Calculated properties

When an O atom (neighbours Zn at 1.97 Å (which has 4 O), Zn at 2.02 Å (4 O), Zn at 2.04 Å (4 O), In at 2.22 Å (6 O)) in amorphous indium zinc oxide with an atomic In:Zn ratio of 1:3 (sample 5, generated by quenching, no defect introduced) is calculated with r²SCAN ΔSCF (remark: not checked against measurements; a learned potential made the glass), the O 1s XPS binding energy shift vs. the mean over O atoms in the defect-free film is 0.36 eV.
When Rh diffusing by the vacancy mechanism in NiSi$_{2}$ in Fm-3m (substitutional on the Si site, paired with V_Si) is calculated with RPBE on r²SCAN geometries (remark: not checked against measurements; a lower, disordered structure isn't counted; may not be converged with the cell's size), the E$_{b}$(solute–vacancy), with E$_{b}$ > 0 for attraction is -0.27 eV.
When one additional N atom incorporated in an amorphous TaC matrix (averaged over structural models, ZPE neglected) is calculated with RPBE on rescaled r²SCAN geometries (remark: not checked against measurements; the glass itself settled at a site, which makes this unsure; a cell of the glass isn't fully settled; the settled glass's own saddles weren't calculated, which makes the barrier unsure; a most stable site has a host atom moved to another place, and a lower one may have been missed; the chain of hops may not join up in DFT; a site's energy may be too low, if the glass itself settled; an unconverged hop may be higher; for H in metallic glasses such barriers are mostly above the measured ones; a learned potential made the glass), the E$_{a}$,diff is 3.49 eV.
When the breaking of the Ga-O bond in a cluster model of Ga$_{2}$O$_{3}$, GaCl$_{2}$(H$_{2}$O)-OGa(OH)$_{2}$(H$_{2}$O), on reaction with HCl in the aqueous phase (1 M pre-complexed etchant, +3 explicit H2O, new metal-ligand bond forms first) is calculated with PBE0-D3(BJ)/SMD//B3LYP-D4 (remark: this method missed its lab check; the metal has fewer neighbors than in many solids, so may react far more easily than its film; the metal may hold too few waters; ωB97M-V's barriers on metals are below measured ones; forms with a further bridge, which can be much lower, were left out), the Gibbs free energy barrier at 25 °C (largest rise from the reactants or any preceding minimum) is 42.2 kJ mol⁻¹ and the lg(k/s⁻¹) per bond from Eyring theory at 25 °C and c(preassociated etchant) = 1 mol/L is 5.4.
When one H2O molecule in amorphous GeSe (at one cell's bottleneck, in a ring of 8 Ge and 6 Se atoms, centred 2.29 Å from the nearest atom of the undisturbed glass, closest contact O to Ge 2.09 Å) is calculated with transition-state theory on r²SCAN+rVV10 (remark: not checked against measurements; a learned potential made the glass; may hold only below about 10^4 Pa; a lower path may be missing; uncertain by an order of magnitude or more; a real film may be far more permeable), the decadic logarithm of the gas permeability coefficient in mol·m⁻¹·s⁻¹·Pa⁻¹ for that cell at infinite dilution and 25 °C is -25.6.
We ran r²SCAN+rVV10 on the band of the symmetric Si-O stretch of O bonded to two Si (mixed with the symmetric Si-C stretch of CH3 bonded to Si; one mode per cell) at the reacting site after the step O-H* + SiMe3(NMe2) → O-SiMe3* + HNMe2 on Si(111)–OH at 100% coverage of the Si atop sites (simulation cell of 1.2 nm²) (remark: not checked against measurements; an idealized termination; the product may have lower forms) and found that its I$_{IR}$ per cell (E ⊥ surface) is 0.1 km/mol.
When a top Sc atom (originally bonded to 5 F) carrying 2 CF3COO (the surface has 2 F fewer) on five-coordinate site of ScF$_{3}$(100) (cell area 1.62 nm²) is calculated with r²SCAN+rVV10 (remark: a state may be metastable; includes a rearrangement of the surface), the net Bader charge on the Sc atom is 2.27 e, the total Bader charge on the ligands is -1.48 e, the Δz of the Sc atom (positive outward) is 0.07 Å, the shortest bond length between the Sc atom and the surface is 2.00 Å and the remaining back-bond count of the Sc atom to the surface is 4.
We ran rev-vdW-DF2 on the reaction Mo(N(CH3)2)4* → Mo(CH3NCH2)(N(CH3)2)3* + H* on Mo(321) precovered with 10.8 NH per nm² (1.67 nm² cell) (remark: this method missed its lab check on clean surfaces' barriers) and found that its intrinsic activation energy of the surface step, from the adsorbed reactant is 0.84 eV and its E$_{TS}$ − E(gas-phase reactant) is 0.17 eV.
When an O atom (bonded to 1 In, 2 Ga and 1 Zn; to 1 In, 1 Ga and 1 Zn without the defect; 3.33 Å from the defect) at interstitial H (charge -1; as a hydroxyl; nearest metals Ga at 2.3 Å, Ga at 2.3 Å, Zn at 2.8 Å, Zn at 3.0 Å and In at 3.0 Å) in amorphous In-Ga-Zn-O (In:Ga:Zn = 1:2:1) is calculated with HSE06 on r²SCAN geometries (remark: such values missed their lab check; a learned potential made the glass; metals trap two of the electrons, and in HSE06 such forms are almost never as stable as charge +1; includes a lasting rearrangement of the glass), the electric quadrupole coupling constant C_Q of the O-17 nucleus is 1.57 MHz.
We ran PBEsol on HSE06 geometries on a Zn substitutional on Al complexed with a N substitutional on O in sapphire (Al$_{2}$O$_{3}$) (charge +1, spin 1/2, about C1 symmetry, nucleus: N with 1 O at 1.42 Å, 2 Al at 1.94 to 2.03 Å and 1 Zn at 2.22 Å, part of the defect and with the most spin) (remark: this charge is never the stable one) and found that its isotropic hyperfine parameter A$_{iso}$ of ¹⁴N is 18.9 MHz, its ¹⁴N anisotropic hyperfine constant b (A∥ = a + 2b) is 33.0 MHz, its ¹⁴N quadrupole coupling constant e²qQ/h is -6.86 MHz and its site spin magnetisation (Voronoi-cell integration) is 0.615 electrons.
We ran DFT (r2SCAN) on the (111) surface of InP in F-43m (step-cut slab, t = 20.5 Å, 2D cell parameters 8.35 Å, 8.35 Å and 60°, on one side, In at 1.73 Å inward of the atom nearest the vacuum) (remark: may depend on the slab's thickness) and found that its net Bader charge is 0.99 e and its shortest In-P interatomic distance is 2.594 Å.
We ran DFT (r2SCAN) on Zn2SnO4 (P4122) with Ce on 3.12% of the Zn sites (7.7×10²⁰ cm⁻³) (periodic array of neutral dopants, site beside 4 O, at the undoped r2SCAN lattice) (remark: not checked against measurements; the relaxation didn't fully converge) and found that its SOC correction to E$_{F}$ − E$_{C}$ in a rigid-band model of the pristine host at equal electron density is 0.000 eV.
We ran r²SCAN+rVV10 on the reaction W-O + H2S → W-SH + H-O of one molecule with one W-O bond in WO$_{3}$ in the amorphous state (at a representative 1.93 Å W–O bond, attacked W coordinated by 6 O, leaving O by 2 W, W–O–W angle 109°, before adsorption of the molecule) (remark: a learned potential made the glass; its cells are open ones, with large voids) and found that its QTAIM charge of the attacked W center is 3.07 e and its Bader charge of the leaving oxygen is -1.04 e.
We ran r²SCAN on PBEsol geometries on interstitial B at the 1/2⟨111⟩ 71° mixed dislocation in Ta in Im-3m (Burgers vector 1/2⟨111⟩, line along ⟨111⟩, glide plane (110), one defect per 8.5 Å of line) (remark: this method missed its lab check) and found that its dislocation binding energy E$_{b}$ (E$_{b}$ > 0 means attraction) is 0.98 eV.
We ran r²SCAN on r²SCAN+rVV10 geometries on a C atom (bonded to O and W; one of 5 alike) of intact adsorbed W(CO)6 on clean (10-10)-oriented GaN surface (adsorption density 1.01 nm⁻²) (remark: at best metastable, as a reacted form is lower; less sure, as electrons probably drifted into a level that the hole pulls down) and found that its final-state Bader charge of C, including the core-hole charge is 0.10 e and its gain in QTAIM electron population of the adsorbate due to the core hole (exaggerates the charge transfer) is 0.35.
We ran r²SCAN+rVV10 on free-standing single layer of 1T-ZrS$_{2}$ with one adsorbed nitrogen atom (remark: the same atoms are lower as another defect; not checked against measurements) and found that its binding energy of the free neutral atom to the sheet (positive if bound) is 1.86 eV.
When the reaction Si-C + HBr → Si-Br + H-C of one molecule with one Si-C bond in hydrogenated amorphous silicon carbide (SiC:H) with 42% H (modelled as Si40C44H60) (lowest found in a search over such bonds) is calculated with rev-vdW-DF2 on r²SCAN+rVV10 geometries (remark: the same calculation in r2SCAN+rVV10 missed its lab check on reaction energies; the glass is a bond-switching model), the energy of reaction from the separated gas molecule and glass, negative when energetically favored is -1.42 eV.
We ran optB88-vdW//rev-vdW-DF2 on the formation of ring-opened SiN(CH$_{2}$CH(CH$_{3}$)(O))(CH$_{3}$)$_{2}$* from cyclo[CH(CH$_{3}$)CH$_{2}$N(CH$_{3}$)$_{2}$SiO]* on Ni(111) (remark: the same calculation in rev-vdW-DF2 missed its lab check) and found that its intrinsic activation energy of the surface step, from the adsorbed reactant is 1.34 eV.
We ran DFT (LDA) on the tetragonal polymorph of Hf$_{0.5}$Zr$_{0.5}$O$_{2}$ (P42/nmc) with 3.12% of its cation sites taken by Si and 3.12% by Ce (σ = 0, single SQS configuration, Hf$_{15}$Zr$_{15}$SiCeO$_{64}$) (remark: the same calculation in r2SCAN+rVV10 missed its lab check; the tetragonal cell is distorted, and is tetragonal only on average) and found that its total energy relative to the ferroelectric orthorhombic phase (Pca21) is -7.0 meV per formula unit.
We ran LC-ωPBE-D3(BJ)/SMD//B3LYP-D4 on the aqueous oxidation of the Si-C bond of Si(OH)F2-CH3 (a cluster model of a low-k organosilicate) by H2O2 with F⁻ (3 further explicit waters, etchant at 1 mol/L, its parts already together, multistep oxidation) (remark: this method missed its lab check; the change with temperature is unreliable) and found that its lg(k/s⁻¹) per bond from Eyring theory at 80 °C and c(preassociated etchant) = 1 mol/L is -11.2.
We ran CCSD(T)//ωB97X-D3(BJ) on the gas-phase formation of Ga(C$_{2}$H$_{5}$)$_{3}$ and Zn(C$_{2}$H$_{5}$)F from Ga(C$_{2}$H$_{5}$)$_{2}$F and Zn(C$_{2}$H$_{5}$)$_{2}$ via ligand exchange (remark: not checked against measurements) and found that its ΔH$_{r}$(T = 298 K) is 15.2 kJ mol⁻¹.
We ran HISS on W_Ga point defect close to the interface of amorphous Al$_{2}$O$_{3}$ on amorphous InGa$_{3}$Zn$_{2}$O$_{8}$ (0.6 Å into the amorphous InGa3Zn2O8 from interface 1, at a site bonded to 4 O, Fermi level at the VBM of amorphous InGa3Zn2O8, against bcc W and α-Ga) (remark: one site in one model; includes a wider rearrangement of the stack; a hybrid's energy for a metal is a doubtful reference; not checked against measurements) and found that its E^f (q = +1) is -2.26 eV.
When an O atom (neighbours Zn at 1.98 Å (which has 4 O), Zn at 2.09 Å (4 O), In at 2.10 Å (4 O), Zn at 2.13 Å (3 O); 2.38 Å from the defect) at an O vacancy with one H 2.5 Å away (charge -1; as H on metal; the missing O was bonded to 1 In and 3 Zn; the metals nearest to the vacant site are In at 1.6 Å, Zn at 1.8 Å, Zn at 1.8 Å, Zn at 2.1 Å and In at 3.4 Å) in amorphous In-Zn oxide (In:Zn = 1:2) is calculated with r²SCAN ΔSCF (remark: not checked against measurements; a learned potential made the glass; it may ionize in a larger cell; metals trap two of the electrons, and in HSE06 such forms are almost never as stable as charge +1; without the cell's charged background, about 0.2 eV higher per unit of positive charge), the O 1s XPS binding energy shift vs. the mean over O atoms in the defect-free film is 0.06 eV.
When the gas-phase ion-pair formation e⁻ + W(CO)5(thf) → W(CO)4(thf)⁻ + CO⁺ + e⁻ (thf: tetrahydrofuran) is calculated with PBE0-D3(BJ)//ωB97X-D3(BJ) (remark: not checked against measurements), the thermodynamic threshold energy at 0 K is 14.58 eV.
When Ga on a lattice site in diamond (C) (charge +1, spin 1, about C3v symmetry, nucleus: C with 4 C at 1.53 to 1.54 Å, 3.73 Å from the atom with the most spin, mean of 6 alike) is calculated with PBEsol on HSE06 geometries (remark: probably depends on the cell's size), the A$_{iso}$(¹³C) is 0.83 MHz, the dipolar ¹³C hyperfine coupling constant T (A∥ = a$_{iso}$ + 2T) is 0.85 MHz and the site spin magnetisation (Voronoi-cell integration) is 0.012 electrons.
When a surface O atom (bonded to 2 Hf, and to Mo of the adsorbate; 0.5 Å above the adsorbate-free surface's top heavy atom) beside reacted MoF6 (split into F4Mo (on Hf and O) and 2 × F (on Hf)) on clean monoclinic HfO$_{2}$(001) surface (adsorption density 0.95 nm⁻²) is calculated with HSE06 ΔSCF on r²SCAN+rVV10 geometries (remark: its lab check passed, but had no case like this; the surface is metastable, as it has a lower form; other products may be lower; less sure, as electrons probably drifted into a level that the hole pulls down), the O 1s binding energy (referenced to the vacuum level of the adsorbate-free surface, calibrated to one measured line) is 538.05 eV and the O 1s relative binding energy (substrate line set to zero) is 2.00 eV.
When Ru randomly substituted for Al in AlRu in Pm-3m (12% Al-site defects, equivalent to 6.1 in every 100 lattice sites, spins initialized ferromagnetically, lattice vibrations neglected, direction-averaged) is calculated with r²SCAN + Kubo-Greenwood on PBEsol geometries (remark: some moments ended antiparallel, which may not be the lowest order; this functional tends to overestimate metals' moments), the spin-up residual resistivity (spin parallel to the initial moments) is 100 μΩ·cm and the single-spin-channel residual resistivity ρ$_{0}$ (spin antiparallel to the initial magnetisation) is 82 μΩ·cm.
We ran optB88-vdW on rev-vdW-DF2 geometries on an ordered monolayer of the amine C4H11N (R-NH2 → RNH2*, R = butyl) on bare TiN(100) (4.48 molecules per nm², 2 per cell) (remark: not checked against measurements) and found that its SAM formation energy per molecule vs the unfunctionalized surface and gas-phase precursor (negative if exothermic) is -1.25 eV.
We ran harmonic transition-state theory on RPBE//rev-vdW-DF2 on the surface reaction CH$_{3}$NCH$_{2}$CH(CH$_{3}$)O* → CH$_{3}$CHCH$_{2}$NCH$_{3}$* + O* over θ-CuAl$_{2}$(101) (Al/Cu termination) and found that its log10 of the rate constant of the forward reaction in s⁻¹ at 200 °C is 2.1, its log10 of the rate constant of the forward reaction in s⁻¹ at 300 °C is 4.1 and its log10 of the rate constant of the forward reaction in s⁻¹ at 400 °C is 5.5.
We ran DFT (r2SCAN) on Pca2_1 HfO$_{2}$:(Al,Y) with 3.12% Al and 3.12% Y on the cation sublattice and 1.56% charge-compensating V_O on the O sublattice (stress-free, one Hf$_{30}$AlYO$_{63}$ SQS, monodomain, 1 = long axis, 3 = polarization direction with fluorite as the nonpolar reference) (remark: not checked against measurements) and found that its e33 is -1.33 C/m2, its e31 is -1.98 C/m2, its e32 is -1.40 C/m2, its e15 is -0.30 C/m2 and its e24 is 0.64 C/m2.
We ran DD-PBE0 on a substitutional fluorine impurity (F_O) in amorphous InGaZnO$_{4}$ (four-coordinate oxygen site, bonds of 2.06, 2.21 and 2.24 Å to In and 2.16 Å to Zn before the defect is introduced) (remark: a learned potential made the glass; not checked against measurements; one site in one model) and found that its Fermi level, counted upwards from the conduction band minimum, at which the ion takes two electrons and parts into a neutral O vacancy and a distant ion (charge +1) is -0.15 eV.
We ran HSE06 on r²SCAN geometries on a Zn atom (bonded to 4 O; 2.46 Å from the defect) at an O vacancy holding one H (charge -1; as H on metal; the missing O was bonded to 1 Ga and 2 Zn; nearest metals Zn at 1.5 Å, Ga at 1.6 Å, Zn at 1.9 Å, Ga at 3.2 Å and Zn at 3.2 Å) in amorphous gallium zinc oxide with an atomic Ga:Zn ratio of 1:2 (remark: such values missed their lab check; a learned potential made the glass; metals trap two of the electrons, and in HSE06 such forms are almost never as stable as charge +1) and found that its ⁶⁷Zn NMR quadrupolar coupling parameter C_Q is 26.0 MHz.